formula & case & theory & remark & log10 of the net rate per site in s⁻¹, ignoring competing reactions (150 °C) & log10 of the net rate per site in s⁻¹, ignoring competing reactions (250 °C) & log10 of the net rate per site in s⁻¹, ignoring competing reactions (350 °C) \\
\hline
a-SiO$_2$ (4.1 OH/nm²) & reaction [C4H10O2Si]H* + RuO4 → [C4H10O2Si]ORuO2(OH)* at a full inhibitor layer of butyltrihydroxysilane (bound by Si(nBu)(OH)3 + H* → SiC4H11O2* + H2O; 2.8 per nm²), less one molecule per cell,, 1.45 nm² cell, gas at 10 Pa & transition-state theory on optB88-vdW//r2SCAN+rVV10 & not checked against measurements; an unconfirmed saddle; one patch of a glass that a learned potential made; the slab has a lower form; with estimated vibrations & -4.5 & -3.6 & -3.0 \\